{"compound": "(010) Sc2Ni3Pt3 surface", "space_group": "Pmmm, no. 47", "system": "top layer Ni2Pt2, then Sc2NiPt and, on the other side, top layer Sc2NiPt, then Ni2Pt2", "method": "r²SCAN", "mean surface energy [J/m²]": 2.20, "mean tensile surface stress averaged over directions [N/m]": 1.6}
{"compound": "(10-11) LiFe6Ge4 surface", "space_group": "R-3m, no. 166", "system": "top layer Li, then FeGe and, on the other side, top layer FeGe, then Ge", "method": "r²SCAN", "mean surface energy [J/m²]": 1.32, "mean tensile surface stress averaged over directions [N/m]": 2.1}
{"compound": "(10-10) CePt2B surface", "space_group": "P6222, no. 180", "system": "top layer 2 Pt, then CeB and, on the other side, top layer Pt, then Ce2B2", "method": "r²SCAN", "mean surface energy [J/m²]": 1.58, "mean tensile surface stress averaged over directions [N/m]": 1.0}
{"compound": "(101) Fe2MnAl surface", "space_group": "I4mm, no. 107", "system": "top layer a half layer of Fe, then Al and, on the other side, top layer a half layer of Fe, then Mn", "method": "r²SCAN", "mean surface energy [J/m²]": 2.14, "mean tensile surface stress averaged over directions [N/m]": 2.1}
{"compound": "(001) Ti2Pt2GaSb surface", "space_group": "I-42d, no. 122", "system": "top layer Ti2GaSb, then 2 Pt and, on the other side, top layer 2 Pt, then Ti2GaSb", "method": "r²SCAN", "mean surface energy [J/m²]": 2.11, "mean tensile surface stress averaged over directions [N/m]": 2.0}
{"compound": "(001) monoclinic double perovskite Sr2ScNbO6 surface", "system": "top layer 2 O, then ScNb and, on the other side, top layer Sr2O2, then 2 O", "method": "r²SCAN", "mean surface energy [J/m²]": 1.24, "filled surface states above valence top [eV]": 0.89, "mean tensile surface stress averaged over directions [N/m]": 1.3}
{"compound": "(110) YZrSb surface", "space_group": "I4/mmm, no. 139", "system": "top layer Zr, then YSb and, on the other side, top layer YSb, then Zr", "method": "r2SCAN+rVV10", "mean surface energy [J/m²]": 1.40, "mean tensile surface stress averaged over directions [N/m]": 1.0}
{"compound": "(312) V4Co5Sb5 surface", "space_group": "I-4, no. 82", "system": "top layer V4Co3Sb4, then CoSb and, on the other side, top layer Co, then CoSb", "method": "r²SCAN", "mean surface energy [J/m²]": 1.92, "mean tensile surface stress averaged over directions [N/m]": 1.4}
{"compound": "(10-10) HgSnSe surface", "space_group": "P3m1, no. 156", "system": "top layer a half layer of Sn, then Se and, on the other side, top layer a half layer of Sn, then Hg", "method": "r2SCAN+rVV10", "mean surface energy [J/m²]": 0.42, "mean tensile surface stress averaged over directions [N/m]": 0.2}
{"compound": "(11-20) HoPdIn surface", "space_group": "P-62m, no. 189", "system": "top layer 2 Ho, then In and, on the other side, top layer Ho, then 3 Pd", "method": "r²SCAN", "mean surface energy [J/m²]": 1.36, "mean tensile surface stress averaged over directions [N/m]": 0.4}
{"compound": "(001) C14H6K2O18Tb2 surface", "space_group": "P-1, no. 2", "system": "top layer O, then O and C and, on the other side, top layer K, then O", "method": "r2SCAN+rVV10", "mean surface energy [J/m²]": 0.55, "filled surface states above valence top [eV]": 0.67, "mean tensile surface stress averaged over directions [N/m]": 0.4}
{"compound": "6H-BaFeO3", "space_group": "P63/mmc", "system": "(10-11) surface, ending in Fe over BaO and, on the other side, ending in BaO over Ba2O5", "method": "r²SCAN", "mean surface energy [J/m²]": 0.94, "mean tensile surface stress averaged over directions [N/m]": -0.3}
{"compound": "(111) Ba3SrS4 surface", "space_group": "P4/mmm, no. 123", "system": "top layer BaS, then SrS and, on the other side, top layer BaS, then BaS and SrS", "method": "r2SCAN+rVV10", "mean surface energy [J/m²]": 0.58, "filled surface states above valence top [eV]": 0.35, "mean tensile surface stress averaged over directions [N/m]": 0.4}
{"compound": "(100) BaSr2SnO surface", "space_group": "P4/mmm, no. 123", "system": "top layer BaSrO, then SrSn and, on the other side, top layer SrSn, then BaSrO", "method": "r2SCAN+rVV10", "mean surface energy [J/m²]": 0.87, "mean tensile surface stress averaged over directions [N/m]": 1.0}
{"compound": "(31-1) La2Ti3O9 surface", "space_group": "C2/m, no. 12", "system": "top layer Ti3O6, then La2O3 and, on the other side, top layer La2O3, then Ti3O6", "method": "r²SCAN", "mean surface energy [J/m²]": 1.08, "filled surface states above valence top [eV]": 0.63, "mean tensile surface stress averaged over directions [N/m]": 1.3}
{"compound": "(111) MgAg2Ga surface", "space_group": "Fm-3m, no. 225", "system": "top layer Mg, then Ag and, on the other side, top layer Ag, then Ga", "method": "r²SCAN", "mean surface energy [J/m²]": 0.99, "mean tensile surface stress averaged over directions [N/m]": 0.9}